According to GFN1-xTB (tight binding), Si$_{3}$Ge$_{5}$ in Pmm2 (under biaxial strain of +0.75% in the (100) plane) has an energy relative to the unstrained cell of 1.155 meV/atom and a mean in-plane stress, positive in tension of 1.045 GPa.